With DFT (PBE), we obtain for the (001) alpha-cristobalite SiO2 surface (5.3-Å-thick slab) a mean distance to the nearest neighbour of 1.587 Å, a distance between the film's outermost nuclei of 4.473 Å and a shortest distance between two atoms of 1.534 Å.
Calculations on the (0001) beta-Si3N4 surface in P6_3/m, #176 (5.9-Å-thick slab) with DFT (r2SCAN) yield an ionization potential of 6.4 eV.
Calculations on a neutral Li interstitial in rock-salt PbSe in Fm-3m (32-atom cell, Se-rich) with DFT (PBE) (remark: doubtful) yield a formation energy of -0.8 eV.
With GW (G0W0 from PBE), we obtain for wurtzite BN a computed band gap of 6.7 eV. In the lab, BN (h-BN, P63/mmc) shows a band gap of 6.1 eV.
With DFT (LDA), we obtain for a two-dimensional structure of trigonal GeSSe in P3m1, #156 (1 monolayer) a cleavage energy of 0.2 J/m².
Calculations on a neutral Ba monovacancy (V_Ba) in tetragonal Ba2TaZrO6 in P4/mmm, #123 (simulation box of 30 atoms) with optB88-vdW yield a density of states within about 0.4 eV of the Fermi level of 0.094 states/eV per atom.
With rSCAN, we obtain for substitutional Ge on the Si site (Ge_Si) (site 2 of 2) in kyanite (Al2SiO5) (1 in every 4 substituted) a computed widest gap near the Fermi level of 5.874 eV and a computed gap between filled and empty levels of 5.874 eV. In the lab, undoped Al2SiO5 (kyanite, P-1) shows a band gap of 9.4 eV (300 K, normal-incidence specular reflectance).
With DFT (PBEsol), we obtain for the (001) surface of C54 TiGe2 in Fddd (8.7 Å film) a density of states within about 0.2 eV of the Fermi level of 0.914 states/eV per atom.
Calculations on a two-dimensional structure of tetradymite-type Sb2SeTe2 (1 monolayer) with rVV10 yield an ionization potential of 5.2 eV.
Calculations on a neutral Si monovacancy (V_Si) (4-fold site) in rhombohedral Si2CGe in R3m, #160 (simulation box of 28 atoms) with DFT (PBEsol) yield a density of states within about 0.4 eV of the Fermi level of 0.151 states/eV per atom.
Calculations on the (010) gamma-TeO2 surface (7.7-Å-thick slab) with DFT (PBEsol) yield an ionization potential of 5.9 eV.
Calculations on the (100) tetragonal AuIn2 surface in P4/nmm, #129 (7.1-Å-thick slab) with DFT (PBEsol) yield a density of states within about 0.2 eV of the Fermi level of 0.420 states/eV per atom.
With DFT (PBE), we obtain for tetragonal Zr2Si in I4/mcm, #140 (remark: doubtful: it includes the strain energy of another functional's geometry) a formation energy of -0.8 eV per atom. In the lab, Zr2Si (I4/mcm) shows a formation enthalpy of -210 kJ/mol (298 K).
With MS2, we obtain for substitutional In on the Mo site (In_Mo) (next to 4 S and 2 Se) in triclinic ordered MoS1.5Se0.5 in P-1, #2 (1 in every 8 substituted) (remark: doubtful: it includes the strain energy of another functional's geometry) a substitution energy of 5.2 eV.
Calculations on the (11-20) rhombohedral ordered In0.2Ga0.8P surface in R3m, #160 (3.9-Å-thick slab) with DFT (PBEsol) yield an electron affinity of 3.8 eV.
With DFT (r2SCAN), we obtain for the (001) B11 ZrAg surface in P4/nmm, #129 (19.6-Å-thick slab) a mean distance to the nearest neighbour of 2.897 Å, a distance between the film's outermost nuclei of 17.72 Å and a shortest distance between two atoms of 2.869 Å.
With HSE06@PBE, we obtain for the (11-20) 2H-SiC surface (hydrogen-terminated film, 9.2 Å thick) a computed band gap of 3.8 eV. In the lab, bulk SiC (2H, P63mc) shows a band gap of 3.3 eV (298 K, indirect, approximate).
Calculations on monoclinic WPtTe4 in P2_1/m, #11 with r2SCAN+D3(BJ) yield a formation energy of -0.2 eV per atom.
Calculations on the (11-20) rhombohedral CuTiO2 surface in R-3m, #166 (7.3-Å-thick slab) with DFT (PBE) yield a surface energy of 0.9 J/m².
Calculations on the (11-20) hexagonal-diamond Ge surface (hydrogen-terminated film, 8.0 Å thick) with hybrid DFT (HSE06) yield a computed smallest direct gap of 2.371 eV.
With DFT (PBE), we obtain for scheelite-type BaWO4 in I4_1/a, #88 a computed band gap of 4.7 eV.
With DFT (PBEsol), we obtain for trigonal ordered Al0.5Ga0.5As in P3m1, #156 a volume of 23 Å³ per atom.
With DFT (PBEsol), we obtain for the (110) tetragonal HfZrZn surface in I4mm, #107 (11.4-Å-thick slab) a work function of 4.2 eV.
With PET-OMat-S (machine-learned potential), we obtain for monoclinic FeCo2Pt in C2/m, #12 a volume of 12 Å³ per atom.